DFT results

crystal  space group  case  theory  remark  result
intermetallic Co3Pt5  P4/mmm  Pd_Pt (site 3 of 3), with 20% palladium  DFT-PBEsol  -  electronic DOS in a window of about ±0.4 eV centered on the Fermi energy 1.080 states/eV per atom; spin polarization ratio near the Fermi energy -48.67 %; total spin moment per cell 7.61 μB; largest on-site spin moment 2.015 μB
barium tantalum ruthenium oxide (Ba2TaRuO6)  Cmmm  F_O (next to 2 Ru), 1/18 substitution  DFT-PBEsol  doubtful: it relaxed to a cell whose proportions differ from the given one's by over 8%  electronic DOS in a window of about ±0.4 eV centered on the Fermi energy 0.226 states/eV per atom; spin polarization ratio near the Fermi energy -25.45 %; total spin moment per cell 2.001 μB; largest on-site spin moment 0.644 μB
L12 Ga3Sc  -  Zn_Ga, 1/24 substitution  vdW-DF2  -  electronic DOS in a window of about ±0.4 eV centered on the Fermi energy 0.365 states/eV per atom
intermetallic Nb11W  Immm  neutral Vac_Nb (site 3 of 5), simulation box of 36 atoms  DFT-PBEsol  -  electronic DOS in a window of about ±0.4 eV centered on the Fermi energy 1.280 states/eV per atom
Cd6SSe5  Cmmm  -  DFT-HSE06  doubtful: the average over energy may be far from the value at the Fermi level itself, and can even change the other way  electronic DOS in a window of about ±0.4 eV centered on the Fermi energy 0.093 states/eV per atom
AlGa4N4P  Imm2  neutral N_P, simulation box of 50 atoms  r²SCAN+D3(BJ)+SOC  -  electronic DOS in a window of about ±0.4 eV centered on the Fermi energy 0.024 states/eV per atom
intermetallic Sr12Ag2MgIn  Cmmm  -  DFT-r2SCAN  -  electronic DOS in a window of about ±0.4 eV centered on the Fermi energy 0.955 states/eV per atom; mixing enthalpy with respect to I4/mmm Sr6AgIn and I4/mmm Sr6AgMg -0.882 meV per atom
intermetallic Rh2CoAl3  P4/mmm  neutral Vac_Al (14-fold site), simulation box of 24 atoms  DFT-r2SCAN  -  electronic DOS in a window of about ±0.4 eV centered on the Fermi energy 0.258 states/eV per atom; total spin moment per cell 0.087 μB; largest on-site spin moment 0.055 μB; spin polarization ratio near the Fermi energy 1.43 %
tantalum tungsten nitride (Ta3W2N5)  P-6m2  neutral Vac_Ta (site 1 of 2), simulation box of 40 atoms  r²SCAN+SOC  -  electronic DOS in a window of about ±0.4 eV centered on the Fermi energy 0.303 states/eV per atom
ordered Fe5Ga0.5Al2.5  C2  -  r²SCAN+rVV10  doubtful: the cell's symmetry or starting geometry may have kept it from a lower structure  electronic DOS in a window of about ±0.4 eV centered on the Fermi energy 0.533 states/eV per atom; spin polarization ratio near the Fermi energy -49.33 %; largest on-site spin moment 2.713 μB
intermetallic Ca3Pt2In3  P31m  Pd_Pt, 1/6 substitution  r²SCAN+rVV10+SOC  -  electronic DOS in a window of about ±0.4 eV centered on the Fermi energy 0.515 states/eV per atom
vanadium selenide (V5Se4)  I4/m  -  DFT-HSE06  -  electronic DOS in a window of about ±0.4 eV centered on the Fermi energy 0.476 states/eV per atom
barium strontium aluminum oxide (BaSr2AlO)  Pmmm  -  DFT-r2SCAN  -  electronic DOS in a window of about ±0.4 eV centered on the Fermi energy 0.665 states/eV per atom
intermetallic Mg4AuSn  R-3m  neutral Au_i, simulation box of 24 atoms  rMS-RPBEl  -  electronic DOS in a window of about ±0.4 eV centered on the Fermi energy 0.348 states/eV per atom
intermetallic MnCo2Ni5  Fmm2  -  DFT-r2SCAN  -  electronic DOS in a window of about ±0.4 eV centered on the Fermi energy 0.820 states/eV per atom; spin polarization ratio near the Fermi energy -64.41 %; largest on-site spin moment 3.622 μB
intermetallic Ti2Ni4CdGa  P4/mmm  Ge_Ga, 1/4 substitution  r²SCAN+SOC  -  electronic DOS in a window of about ±0.4 eV centered on the Fermi energy 0.972 states/eV per atom